Mo in P63/mmc by revPBE => density of states within about 0.2 eV of the Fermi energy 1.335 states/eV per atom, average electron speed at the Fermi level 5.025 10⁵ m/s, structural energy difference ΔE relative to the bcc phase 444.6 meV/atom
Ta2HfSi6 in C222, No. 21 by PBE => density of states within about 0.2 eV of the Fermi energy 0.209 states/eV per atom
MnAl in Pm-3m by PBEsol (remark: doubtful) => density of states within about 0.2 eV of the Fermi energy 0.995 states/eV per atom, average electron speed at the Fermi level 2.695 10⁵ m/s, spin polarisation near the Fermi level -82.62 %
MnVBi2Br2 in Pm by PBEsol (remark: not the ground state) => density of states within about 0.2 eV of the Fermi energy 0.666 states/eV per atom, spin polarisation near the Fermi level 10.49 %, max. atomic spin moment m_s 3.849 Bohr magnetons